First-principles data

1. CaZnCdWO6 [R3]: LMBJ (remark: doubtful) effective mass of electrons 3.05 mₑ
2. C4H9NSe3 [P2_12_12_1]: rVV10 effective mass of electrons 1.78 mₑ
3. K4RuO4 [C2/m]: DFT (r2SCAN) (remark: doubtful) effective mass of electrons 4.17 mₑ
4. wurtzite cadmium(II) telluride [P6_3mc], (10-10) biaxial strain, ε = -0.8%: DFT (r2SCAN) effective mass of electrons 0.09 mₑ [measured: unstrained CdTe (zincblende, F-43m): electron mass 0.1 m_e (300 K)]
5. InSeI (indium selenide iodide) [P3m1]: TASK effective mass of electrons 0.56 mₑ
6. Mg2Cd2ZnSe5 [P1], cell parameters taken from Mg2Cd2ZnS5: DFT (PBEsol) effective mass of electrons 0.14 mₑ
7. MgCd2Cl6 [C2/m], on the lattice of MgZn2Cl6: rVV10 effective mass of electrons 0.37 mₑ
8. post-perovskite magnesium metagermanate, under 4 GPa: SCAN+rVV10 effective mass of electrons 0.31 mₑ